DFT results

disilicon dinitride oxide in Cmc2₁, no. 36, H_N
functional: DD-RSH-CAM
remark: the host's gap may be too wide
trap level Et − Ev (+2/0): 3.06 eV
trap depth Ec − Et (+2/0): 5.05 eV
trap level Et − Ev (0/−2): 6.08 eV
trap depth Ec − Et (0/−2): 2.03 eV

ordered In₀.₁₂₅Al₀.₈₇₅N in Cm, no. 8, Pᵢ, an ordered alloy
functional: r2SCAN with HSE06 band edges
remark: a lower state may be missing; the host's gap may be too narrow
trap level Et − Ev (+1/0): 2.27 eV
trap depth Ec − Et (+1/0): 2.26 eV
trap level Et − Ev (0/−1): 3.31 eV
trap depth Ec − Et (0/−1): 1.22 eV

adsorbed Se adatom on a free-standing single puckered layer of SnSe
functional: r2SCAN+rVV10
remark: such values missed their lab check
trap level Et − Ev (+2/0): -0.29 eV
trap depth Ec − Et (+2/0): 1.68 eV
(+2/0) charge transition level relative to the vacuum level: -4.94 eV
trap level Et − Ev (0/−2): 0.95 eV
trap depth Ec − Et (0/−2): 0.44 eV
(0/-2) charge transition level relative to the vacuum level: -3.71 eV

4H-SiC in P63mc, interstitial Pd
functional: G0W0 from r2SCAN + r2SCAN relaxation energies
remark: a lower state may be missing; less sure for a partly filled d or f shell; the host's gap may be too narrow; not converged with the cell's size; not checked against measurements
trap level Et − Ev (+2/+1): 0.38 eV
trap level Et − Ev (+1/0): 1.10 eV